DFT results

crystal; case; functional; remark; quadrupole coupling C_Q of ¹⁷O [MHz]
melt-quenched amorphous InGaZnO4 (quench rate 3 K/ps); "O atom (bonded to 2 In, 1 Ga and 1 Zn; 2.70 Å from the defect) at interstitial H (charge -1; as H on metal; nearest metals Ga at 1.7 Å, Zn at 1.8 Å, Ga at 2.5 Å, In at 2.9 Å and In at 3.2 Å)"; HSE06 on r2SCAN geometries; "such values missed their lab check; a learned potential made the glass; usually not the lowest form at this charge"; 1.99